[r2SCAN+rVV10] RuReCl₆ (Pnnm, No. 58): density = 4.47 g/cm^3, energy above the lowest-energy combination of other phases = 52 meV atom⁻¹, cohesive energy = 3.64 eV atom⁻¹
[r2SCAN+U] La₂NiFeO₆ (C2/m, No. 12): density = 6.88 g/cm^3, energy above the lowest-energy combination of other phases = 11 meV atom⁻¹, N(EF) = 0.12 per eV per atom
[DFT-r2SCAN] TaW2Tc (I-4): density = 16.82 g/cm^3, energy above the lowest-energy combination of other phases = 206 meV atom⁻¹, cohesive energy = 7.62 eV atom⁻¹, N(EF) = 0.56 per eV per atom
[DFT-PBE] CsCaYCl₆ (P-31c, No. 163): density = 2.33 g/cm^3, energy above the lowest-energy combination of other phases = -15 meV atom⁻¹, cohesive energy = 4.08 eV atom⁻¹
[DFT-r2SCAN] ZnBe₄O₅ (Cmc2₁, No. 36): density = 3.92 g/cm^3, energy above the lowest-energy combination of other phases = 43 meV atom⁻¹, cohesive energy = 5.75 eV atom⁻¹
[r2SCAN+U] BaFeTeO6 (C2/c): density = 5.15 g/cm^3, energy above the lowest-energy combination of other phases = 14 meV atom⁻¹
[r2SCAN+D4] NOI (Pnma, No. 62): density = 3.24 g/cm^3, energy above the lowest-energy combination of other phases = 305 meV atom⁻¹
[DFT-r2SCAN] Y₂Te₃ (P4₂/nmc, No. 137): density = 5.87 g/cm^3, energy above the lowest-energy combination of other phases = 65 meV atom⁻¹, cohesive energy = 4.64 eV atom⁻¹
[DFT-PBE] MnFeMoO₆ (I2₁2₁2₁, No. 24): density = 1.48 g/cm^3, energy above the lowest-energy combination of other phases = 105 meV atom⁻¹, cohesive energy = 5.36 eV atom⁻¹
[r2SCAN+U] PbVO3 (P4mm): density = 7.42 g/cm^3
[DFT-PBE] LaSb2 (Cmce): density = 6.81 g/cm^3, energy above the lowest-energy combination of other phases = -7 meV atom⁻¹, cohesive energy = 4.09 eV atom⁻¹, N(EF) = 0.34 per eV per atom
[r2SCAN+rVV10] KOs2O5F (I41md): density = 6.54 g/cm^3, energy above the lowest-energy combination of other phases = 59 meV atom⁻¹, cohesive energy = 5.17 eV atom⁻¹
[DFT-PBE] HfSiO₄ (Cmcm, No. 63): density = 6.58 g/cm^3, energy above the lowest-energy combination of other phases = 145 meV atom⁻¹, cohesive energy = 6.90 eV atom⁻¹; vs experimental value: HfSiO4 (hafnon (zircon type), I41/amd): density 6.97 g/cm³
[r2SCAN+rVV10] ReMn₃H₆ (R-3m, No. 166): density = 7.39 g/cm^3, cohesive energy = 3.17 eV atom⁻¹
[DFT-PBE] Sr2Pd3O8 (R-3m): density = 5.53 g/cm^3, cohesive energy = 4.26 eV atom⁻¹
[DFT-r2SCAN] FeCoIr₂ (P2/m, No. 10): density = 15.87 g/cm^3, energy above the lowest-energy combination of other phases = 57 meV atom⁻¹, cohesive energy = 5.97 eV atom⁻¹, N(EF) = 0.84 per eV per atom
[DFT-r2SCAN] CsBaF₃ (Cmcm, No. 63): density = 4.49 g/cm^3, energy above the lowest-energy combination of other phases = 82 meV atom⁻¹, cohesive energy = 4.64 eV atom⁻¹
[rev-vdW-DF2] LiSr₂Pt₃ (R-3m, No. 166): density = 10.74 g/cm^3, energy above the lowest-energy combination of other phases = -10 meV atom⁻¹, N(EF) = 0.55 per eV per atom
[DFT-PBE] Nb₂WB₂ (P4/mbm, No. 127): density = 10.52 g/cm^3, cohesive energy = 7.61 eV atom⁻¹, N(EF) = 0.27 per eV per atom
[r2SCAN+U+rVV10] LiMnRuBr₆ (R3, No. 146): density = 4.70 g/cm^3, energy above the lowest-energy combination of other phases = 5 meV atom⁻¹
[DFT-r2SCAN] Sr₄ZnTiOs₂O₁₂ (P-1, No. 2): density = 7.02 g/cm^3, energy above the lowest-energy combination of other phases = -11 meV atom⁻¹, cohesive energy = 5.66 eV atom⁻¹
[optB86b-vdW] vacancy-ordered double perovskite Cs₂PdBr₆ (Fm-3m, No. 225): density = 4.80 g/cm^3, energy above the lowest-energy combination of other phases = -52 meV atom⁻¹
[DFT-PBE] Rb₂Na₂CdBi₂ (R-3m, No. 166): density = 3.99 g/cm^3, cohesive energy = 1.65 eV atom⁻¹, N(EF) = 0.02 per eV per atom
[DFT-PBEsol] NdZn₂ (Imma, No. 74): density = 7.50 g/cm^3, N(EF) = 0.80 per eV per atom
[DFT-r2SCAN] UFeSi2 (Cmcm): density = 8.95 g/cm^3, energy above the lowest-energy combination of other phases = 62 meV atom⁻¹, cohesive energy = 5.24 eV atom⁻¹, N(EF) = 0.79 per eV per atom
[r2SCAN+U] LaYNi₂O₆ (R3, No. 146): density = 6.65 g/cm^3, energy above the lowest-energy combination of other phases = 35 meV atom⁻¹
[DFT-r2SCAN] Ba₂Co₄Ge₃As (Amm2, No. 38): density = 6.58 g/cm^3, energy above the lowest-energy combination of other phases = 71 meV atom⁻¹, cohesive energy = 4.16 eV atom⁻¹, N(EF) = 0.27 per eV per atom
[DFT-r2SCAN] double perovskite Ca2MnReO6 (P21/c): density = 5.93 g/cm^3, energy above the lowest-energy combination of other phases = 0 meV atom⁻¹, cohesive energy = 5.71 eV atom⁻¹
[DFT-r2SCAN] Rb₂Ag(CN)₂ (P-1, No. 2): density = 2.45 g/cm^3, energy above the lowest-energy combination of other phases = 262 meV atom⁻¹, cohesive energy = 4.31 eV atom⁻¹
[r2SCAN+rVV10] CoO(OH) (R3m): density = 5.02 g/cm^3, cohesive energy = 4.55 eV atom⁻¹; vs experimental value: CoO(OH) (NaHF2 type, R-3m): density 4.92 g/cm³ (X-ray density, X-ray powder diffraction)
[DFT-r2SCAN] KTi₂F₇ (I4/mmm, No. 139): density = 3.50 g/cm^3, energy above the lowest-energy combination of other phases = 55 meV atom⁻¹, cohesive energy = 5.15 eV atom⁻¹
[DFT-r2SCAN] Ge₃N₄ (P6₃/mmc, No. 194): density = 5.69 g/cm^3, energy above the lowest-energy combination of other phases = 301 meV atom⁻¹, cohesive energy = 4.26 eV atom⁻¹; vs experimental value: Ge3N4 (hexagonal): density 5.25 g/cm³ (powder, 298 K)